the transition state of the gas-phase protolysis Sc(Me-amd)Cp2 + CH3OH → Sc(Me-amd)(CH3O)Cp + CpH (singlet path; Me-amd: N,N'-dimethylacetamidinate) was studied in ωB97X-D3(BJ), where its H-C distance (forming bond) equals 1.32 Å and its H-C Mayer bond order (forming bond) equals 0.56.

Within ωB97X-D3(BJ), the gas-phase silylation Ni(CH2CHCH2)Cp + SiHCl3 → Ni(SiCl3)Cp + CH3CHCH2 is found to have a H-C distance (new bond in the second product) of 1.10 Å and a H-C Mayer bond order (new bond in the second product) of 0.96.

Within ωB97X-D3(BJ), the product complex of the gas-phase protolysis Rh(CH2CHCHCH2)Cp + CH3CH2OH → Rh(CH2CHCHCH2)(CH3CH2O) + CpH (spin multiplicity 1) is found to have a H-C distance (bond that the reaction forms) of 1.11 Å and a H-C Mayer bond order (bond that the reaction forms) of 0.91.

the gas-phase adduct of Al(C2H5)3 with CH3SH preceding protonolysis to Al(C2H5)2(CH3S) and C2H6 (spin multiplicity 1) was studied in ωB97X-D3(BJ), where its H-C distance (bond that the reaction forms) equals 3.23 Å and its H-C Mayer bond order (bond that the reaction forms) equals 0.00.

the entrance-channel complex of the protolysis Al(C2H5)3(g) + CH3C(O)OH(g) → Al(CH3C(O)O)(C2H5)2(g) + C2H6(g) (spin multiplicity 1) was studied in ωB97X-D3(BJ), where its H-C distance (bond that the reaction forms) equals 1.96 Å and its H-C Mayer bond order (bond that the reaction forms) equals 0.10.

the product complex of the gas-phase protolysis NbCp(CO)4 + N2H4 → Nb(NH2NH)(CO)4 + CpH (spin multiplicity 1) was studied in ωB97X-D3(BJ), where its H-C distance (bond that the reaction forms) equals 1.10 Å and its H-C Mayer bond order (bond that the reaction forms) equals 0.92.

Within ωB97X-D3(BJ), the transition state of the gas-phase protolysis Ga(CH3)3 + CH3CH2OH → Ga(CH3CH2O)(CH3)2 + CH4 (singlet path) is found to have a H-C distance (forming bond) of 1.43 Å and a H-C Mayer bond order (forming bond) of 0.44.